Compound, Symmetry, Case, Functional, Remark, Result, experiment
L12 LaPb3, -, -, PBE, -, density of states within about 0.2 eV of the Fermi level 0.713 states/eV per atom, -
TiRe(010) surface, "Cmmm, orthorhombic", thickness t = 13.7 Å, PBE, -, density of states within about 0.2 eV of the Fermi level 1.179 states/eV per atom, -
CaF2-type AuIn2(111) surface, -, thickness t = 11.6 Å, LDA, doubtful: it includes the strain energy of another functional's geometry, surface energy 0.8 J/m2, -
HfSiO4 (hafnium silicate), "F-43m, cubic", "Ag_Si center, 1 out of 4", LDA, -, net spin moment of the cell 1 μB; largest spin moment on one atom 0.203 μB, -
rocksalt niobium carbide(001) surface, "Fm-3m, cubic", thickness t = 17.7 Å, LDA, -, work function 4.0 eV, NbC (Fm-3m): work function 4.02 eV (298 K)
ordered W0.5Mo0.5S0.5Te1.5, "P3m1, trigonal", "neutral v_Mo center, supercell size: 24 atoms, reference: pure elements", r²SCAN+rVV10, -, formation energy 3.9 eV, -
Ba2N, R-3m, "(11-20) surface, 3.9 Å film", r2SCAN, -, surface energy 0.2 J/m2, -
Sc2AlN3, "P-3m1, trigonal", "Si_N center (next to 3 Al and 3 Sc), doped with 8.33% silicon", PBE0, doubtful, net spin moment of the cell 0.250 μB; largest spin moment on one atom 0.061 μB, -
Zr4CoAu, "I422, tetragonal", -, PBE, -, lattice constant a 6.668 Å; lattice constant c 5.343 Å; density 8.678 g/cm³; mean distance to the nearest neighbour 2.784 Å; shortest distance between two atoms 2.671 Å, -
HfZrSe3Te, P3m1, "neutral Hf vacancy, 24-atom cell, from the pure elements", vdW-DF-C09, doubtful: it includes the strain energy of another functional's geometry, formation energy 5.0 eV, -
MoSeTe, "P63mc, hexagonal", "nanosheet, 2-layer stack", r²SCAN+rVV10, doubtful, ionization potential 5.8 eV, -
TlGaSSe, "P3m1, trigonal", -, PBE+D3(BJ), -, lattice constant a 3.862 Å; lattice constant c 15.86 Å, -
Si3CGe2, P3m1, "neutral C vacancy (4-fold site), 36-atom cell, from the pure elements", r2SCAN, doubtful: it includes the strain energy of another functional's geometry, formation energy -1.2 eV, -
NiP, Pbca, -, RPBE, doubtful: it includes the strain energy of another functional's geometry, formation energy -0.4 eV/atom, -
NbTi3O8, "Cmmm, orthorhombic", "neutral v_Ti center (site 2 of 2), supercell size: 24 atoms, reference: pure elements", BLYP, doubtful: it includes the strain energy of another functional's geometry, formation energy 9.2 eV, -
NaCl (sodium chloride), -, "(110) face, thickness t = 11.9 Å", LAK, -, electron affinity 1.5 eV, "NaCl (rock salt, Fm-3m): electron affinity 0.5 eV (single crystal, from lowering of Na work function at Na colloids in NaCl, photoconductivity versus photoemission threshold)"